DFT results

According to r²SCAN, intermetallic RhPt₂Zn₃ in P4/mmm, No. 123 has a C11 of 218 GPa, a C12 of 204 GPa, a C13 of 170 GPa, a C33 of 268 GPa, a C44 of 99.8 GPa and a C66 of 105 GPa. At the r²SCAN level, Y₆P₅Te in C2/m, No. 12 shows a C46 of 19.1 GPa.